AlCoMnRu (F-43m)
functional: PBEsol+DMFT
maximum long-time d-shell magnetic moment in the paramagnetic phase: 2.989 Bohr magnetons
max. d-shell μ_inst: 3.280 Bohr magnetons